Relaxed structures from a DFT study of the reaction SiH2I2* → SiHI2* + H* on Si-terminated TaSi2(10-12) precovered with 9.2 Cl per nm²

They can include metastable forms and reference structures, such as a clean host or a free molecule. Learned potentials proposed many of the starting structures, and made any amorphous part.

A slab (Cl14Si60Ta27), relaxed in rev-vdW-DF2 with the first 45 atoms held:
101
Lattice="14.3049 0 0 -4.6427 10.6756 0 0 0 27.5" pbc="T T F"
Si 10.787 1.638 6
Si 6.519 2.264 6.038
Si -0.298 5.197 6
Si 9.74 5.822 6.038
Si 2.923 8.755 6
Si -1.344 9.381 6.038
Si 13.721 0.529 6.488
Si 2.636 4.087 6.488
Si 5.857 7.646 6.488
Ta 8.317 0.564 6.88
Si 4.068 1.101 6.86
Ta 11.538 4.123 6.88
Si 7.289 4.66 6.86
Ta 0.454 7.681 6.88
Si 10.509 8.218 6.86
Ta 0.257 3.004 7.31
Ta 3.478 6.563 7.31
Ta 6.698 10.121 7.31
Ta 1.67 0.107 7.74
Ta 4.891 3.665 7.74
Ta 8.112 7.224 7.74
Si 9.069 3.049 7.759
Si -2.015 6.607 7.759
Si 1.205 10.166 7.759
Si 12.182 1.921 8.132
Si 1.098 5.48 8.132
Si 4.319 9.038 8.132
Si 6.761 2.045 8.581
Si 2.493 2.671 8.62
Si 9.981 5.604 8.581
Si 5.714 6.229 8.62
Si -1.103 9.162 8.581
Si 8.935 9.788 8.62
Si 9.695 0.936 9.069
Si -1.389 4.494 9.069
Si 1.831 8.053 9.069
Si 0.042 1.508 9.442
Si 3.263 5.067 9.442
Si 6.483 8.625 9.442
Ta 4.291 0.971 9.461
Ta 7.512 4.53 9.461
Ta 10.733 8.088 9.461
Ta 10.536 3.411 9.891
Ta -0.548 6.97 9.891
Ta 2.672 10.528 9.891
Ta 11.951 0.516 10.327
Si 5.055 3.477 10.317
Ta 0.853 4.075 10.312
Si 8.297 7.025 10.321
Ta 4.075 7.631 10.329
Si -2.847 10.556 10.319
Si 8.152 2.318 10.682
Si 11.376 5.849 10.72
Si 0.331 9.394 10.678
Si 5.979 6.051 11.105
Si 1.686 6.632 11.138
Si 9.25 9.564 11.142
Si 2.652 2.477 11.237
Si 12.782 3.026 11.261
Si 4.87 10.154 11.344
Si 5.725 1.358 11.657
Si 8.917 4.888 11.687
Si -2.202 8.483 11.65
Si 10.232 1.9 12.003
Ta 6.794 8.547 12.034
Ta 0.278 1.304 12.055
Ta 3.59 5.037 12.074
Si -0.833 5.558 12.077
Si 2.413 9.22 12.194
Ta 3.386 0.225 12.276
Ta 6.483 3.842 12.404
Ta 9.771 7.303 12.456
Si 1.19 4.418 12.84
Ta 0.054 7.974 12.85
Si 12.2 0.314 12.903
Ta 7.9 0.975 12.902
Ta 11.146 4.355 12.87
Si 3.956 7.619 12.971
Si 7.423 6.318 13.12
Si 4.099 2.619 13.223
Si 8.833 3.345 13.609
Si 9.109 9.388 13.721
Si 0.796 10.419 13.689
Si 1.986 6.478 13.859
Si -2.289 7.183 13.948
Cl 1.679 0.213 13.997
Si 11.679 2.209 14.133
Cl 0.402 2.945 14.209
Cl 5.207 5.158 14.186
Si 5.597 8.698 14.27
Cl 8.74 6.352 14.867
Cl 4.576 10.57 14.883
Cl 6.441 1.182 15.064
Cl -2.179 5.179 15.062
Cl 3.56 2.698 15.264
Cl 0.572 8.915 15.3
Cl -2.598 8.168 15.804
Cl 8.767 9.775 15.76
Cl 2.253 6.018 15.886
Cl 11.609 2.046 16.207
Cl 5.79 7.927 16.18
